DFT results

We ran LC-ωPBE-D3(BJ)/SMD//B3LYP-D4 on the aqueous cleavage of the W-O bond of WO2(OH)-OWO2OH (a cluster model of WO3) by HF (no further explicit waters, etchant at 1 mol/L, a path on which the metal first binds the new group) (remark: this method missed its lab check; the change with temperature is unreliable; the metal has fewer neighbors than in many solids, so may react far more easily than its film; the metal may hold too few waters; ωB97M-V's barriers on metals are below measured ones; forms with a further bridge, which can be much lower, were left out) and found that its log10 of the reaction rate per bond in 1/s from the Eyring equation at 80 °C with 1 M etchant is 5.9.